DFT results

When Lu2In2S in R-3m is calculated with DFT (PBEsol), the density of states within about 0.2 eV of the Fermi level is 0.535 states/eV per atom, the shear modulus (Hill average) is 23.59 GPa, the Young's modulus (Hill average) is 63.36 GPa, the elastic constant C11 is 101.9 GPa, the elastic constant C12 is 34.58 GPa and the elastic constant C13 is 50.93 GPa.
When trigonal V$_{6}$N$_{2}$O in P$\bar{3}$1m, No. 162 is calculated with DFT (PBEsol), the density of states within about 0.2 eV of the Fermi level is 0.671 states/eV per atom, the shear modulus (Hill average) is 126.2 GPa, the Young's modulus (Hill average) is 323.9 GPa, the elastic constant C11 is 435.6 GPa, the elastic constant C12 is 107.1 GPa and the elastic constant C13 is 180.3 GPa.